Compound; Case; Method; Remark; Core-level Ir 4f7/2 binding energy (from the Fermi level, calibrated to one measured line) [eV]; Core-level Ir 4f7/2 binding-energy shift (relative to the substrate's own line) [eV]
clean Ir(111); "surface Ir atom (bonded to 9 Ir, and to Ni of the adsorbate; level with the adsorbate-free surface's top heavy atom) beside the adsorbed product of the step Ni(CO)4 → Ni(CO)3* + CO*, 0.98 nm⁻² coverage"; PBEsol ΔSCF on r²SCAN+rVV10 geometries; "its lab check passed, but had no case like this; the product may have lower forms"; 60.39; -0.42